Calculated properties

## CuY2PSe2 (I-4m2)
DFT-LDA results
remark: without LO-TO splitting
highest phonon wavenumber at q = 0 (without LO–TO splitting): 322 cm-1